First-principles data

At the r2SCAN meta-GGA level, In5S5Br (space group Pmn2_1) shows a formation enthalpy of -0.75 eV atom⁻¹.
At the r2SCAN meta-GGA level, La6FeNiIn2 (space group I4mm) shows a formation enthalpy of -0.26 eV atom⁻¹.
At the r2SCAN meta-GGA level, La3NiCu2 (space group Pnma) shows a formation enthalpy of -0.17 eV atom⁻¹.
At the r2SCAN+U level, Fe2Nb2O7 (space group C2/m) shows a formation enthalpy of -2.42 eV atom⁻¹.
At the r2SCAN meta-GGA level, Nb6RuAu (space group Pm-3) shows a formation enthalpy of -0.20 eV atom⁻¹.
According to r2SCAN meta-GGA, Cs2NiH4 (space group I4/mmm) has a formation enthalpy of -0.25 eV atom⁻¹.
At the r2SCAN meta-GGA level, Sc3Ir2Ga4 (space group C2/m) shows a formation enthalpy of -0.87 eV atom⁻¹.
At the r2SCAN meta-GGA level, Ca2Rh2In3Sn (space group Cm) shows a formation enthalpy of -0.65 eV atom⁻¹.
According to r2SCAN meta-GGA, BaSO3 (space group P2_1/m) has a formation enthalpy of -2.36 eV atom⁻¹. As measured, it has a formation enthalpy of -281.9 kcal/mol (298 K).
At the r2SCAN+rVV10 level, TlAlBr4 (space group P2/c) shows a formation enthalpy of -1.21 eV atom⁻¹.
At the r2SCAN meta-GGA level, Nb3O7F (space group Pnma) shows a formation enthalpy of -2.94 eV atom⁻¹.
According to r2SCAN+U+rVV10, GaCrF3 (space group P-1) has a formation enthalpy of -2.23 eV atom⁻¹.
At the r2SCAN meta-GGA level, ScMgSn (space group I4/mmm) shows a formation enthalpy of -0.53 eV atom⁻¹.
At the r2SCAN+rVV10 level, CoBi3 (space group P21/c) shows a formation enthalpy of 0.13 eV atom⁻¹.
At the r2SCAN meta-GGA level, Y3Ir2Au (space group P4/mmm) shows a formation enthalpy of -0.90 eV atom⁻¹.
At the r2SCAN meta-GGA level, CaMn3Al9 (space group C2/m) shows a formation enthalpy of -0.27 eV atom⁻¹.
At the r2SCAN meta-GGA level, AlNb3(AsO4)6 (space group R3) shows a formation enthalpy of -1.94 eV atom⁻¹.
According to r2SCAN+U, Ca3Cr2Si4O14 (space group C2/c) has a formation enthalpy of -3.09 eV atom⁻¹.
According to r2SCAN+rVV10, Na2SiSe4 (space group C2/m) has a formation enthalpy of -0.79 eV atom⁻¹.
According to r2SCAN meta-GGA, PrNi2Ge2 (space group I4/mmm) has a formation enthalpy of -0.70 eV atom⁻¹.
According to r2SCAN+rVV10, BaHCl3 (space group P21/c) has a formation enthalpy of -2.03 eV atom⁻¹.
According to r2SCAN+rVV10, Sc2PuI6 (space group C2/m) has a formation enthalpy of -1.33 eV atom⁻¹.
At the r2SCAN+rVV10 level, C24H28B2CaN16O2 (space group P-1) shows a formation enthalpy of -0.23 eV atom⁻¹.
According to r2SCAN+rVV10, CsNaSnBr4 (space group P2_1/m) has a formation enthalpy of -1.39 eV atom⁻¹.
According to r2SCAN meta-GGA, LaHf2F11 (space group Ibam) has a formation enthalpy of -4.19 eV atom⁻¹.
According to r2SCAN meta-GGA, Sc4Ir5Ga (space group P4/mmm) has a formation enthalpy of -0.99 eV atom⁻¹.
At the r2SCAN+rVV10 level, Zn4(P2Se6)3 (space group C2/m) shows a formation enthalpy of -0.28 eV atom⁻¹.
At the r2SCAN+rVV10 level, TiSe2 (space group P6_3/mmc) shows a formation enthalpy of -1.24 eV atom⁻¹.
At the r2SCAN meta-GGA level, Ca2Ni2Zn (space group C2/c) shows a formation enthalpy of -0.19 eV atom⁻¹.
According to r2SCAN meta-GGA, SrS2 (space group I4/mcm) has a formation enthalpy of -1.62 eV atom⁻¹.
At the r2SCAN meta-GGA level, Rb3EuV2O8 (space group P-3m1) shows a formation enthalpy of -2.66 eV atom⁻¹.
At the r2SCAN+rVV10 level, Rb2PbZrSe4 (space group P2/m) shows a formation enthalpy of -1.34 eV atom⁻¹.